Computed values

formula; system; functional; remark; result
amorphous SiO2 with 4.1 OH per nm²; inhibitor layer of butylamine (bound by BuNH2 + OH* → C4H10N* + H2O), 1.45 nm² cell; rev-vdW-DF2//r2SCAN+rVV10; "r2SCAN+rVV10 missed its lab check on layers' densities and losses; one patch of a glass that a learned potential made; the full layer is unfavourable at 200 °C and 100 Pa; the slab has a lower form; this layer may not form"; "reaction energy per added molecule (from 2.8 to 3.4 per nm²) 0.30 eV; reaction energy per added molecule (from 3.4 to 4.1 per nm²) 0.96 eV"
bare Cu(100) substrate; ordered monolayer of the phosphonic acid C12H27O3P (R-PO(OH)2 → RPO3H* + ½ H2, R = dodecyl); rev-vdW-DF2; "not checked against measurements; a small difference, which magnifies errors"; reaction energy per added molecule (on going from 3.94 to 4.51 per nm², negative if favourable) -3.8 eV
bare W(110); inhibitor layer of pentanenitrile (bound by BuCN → C5H8N* + ½ H2), 1.48 nm² cell; RPBE//r2SCAN+rVV10; r2SCAN+rVV10 missed its lab check on layers' densities and losses; "reaction energy per added molecule (from 0 to 0.7 per nm²) -1.29 eV; reaction energy per added molecule (from 0.7 to 1.3 per nm²) -1.41 eV; reaction energy per added molecule (from 1.3 to 2 per nm²) -1.38 eV; reaction energy per added molecule (from 2 to 2.7 per nm²) -0.04 eV; reaction energy per added molecule (from 2.7 to 3.4 per nm²) 1.55 eV"
bare Mo(110) substrate; ordered monolayer of the amine C10H6F17N (R-NH2 → RNH2*, R = 1H,1H,2H,2H-perfluorodecyl); BEEF-vdW on rev-vdW-DF2 geometries; "not checked against measurements; a small difference, which magnifies errors"; "reaction energy per added molecule (on going from 2.38 to 2.86 per nm², negative if favourable) -1.6 eV; reaction energy per added molecule (on going from 2.86 to 3.58 per nm², negative if favourable) -1.2 eV"
amorphous Al2O3 surface bearing 7.2 OH groups per nm²; inhibitor layer of acetic acid (bound by AcOH + OH* → C2H3O2* + H2O), surface cell area 1.11 nm²; HSE06-D3(BJ)//r2SCAN+rVV10; "r2SCAN+rVV10 missed its lab check on layers' densities and losses; one patch of a glass that a learned potential made; the slab has a lower form"; "reaction energy per added molecule (from 0 to 0.9 per nm²) -0.77 eV; reaction energy per added molecule (from 0.9 to 1.8 per nm²) -0.71 eV; reaction energy per added molecule (from 1.8 to 2.7 per nm²) -0.78 eV; reaction energy per added molecule (from 2.7 to 3.6 per nm²) -0.30 eV; reaction energy per added molecule (from 3.6 to 4.5 per nm²) 0.43 eV"
HfO2(001) (monoclinic, clean surface); ordered monolayer of the alcohol C4H10O (R-OH → RO* + H*, R = butyl, H* on a surface anion); BEEF-vdW on rev-vdW-DF2 geometries; "not checked against measurements; a small difference, which magnifies errors"; reaction energy per added molecule (on going from 2.53 to 3.79 per nm², negative if favourable) -1.2 eV
clean ruthenium (0001) surface; inhibitor layer of butanoic acid (bound by nPrCOOH → C4H7O2* + ½ H2), surface cell area 1.57 nm²; rev-vdW-DF2//r2SCAN+rVV10; r2SCAN+rVV10 missed its lab check on layers' densities and losses; "reaction energy per added molecule (from 0 to 0.6 per nm²) -1.46 eV; reaction energy per added molecule (from 0.6 to 1.3 per nm²) -1.55 eV; reaction energy per added molecule (from 1.3 to 1.9 per nm²) -1.52 eV; reaction energy per added molecule (from 1.9 to 2.5 per nm²) -1.65 eV; reaction energy per added molecule (from 2.5 to 3.8 per nm²) -1.47 eV; reaction energy per added molecule (from 3.8 to 4.4 per nm²) -1.75 eV"